Computed values

MgPt3 (space group Cmmm), Cd substituting for Mg, 1 in 8
functional: optB86b-vdW
remark: doubtful: it includes the strain energy of another functional's geometry
substitution energy: 1.33 eV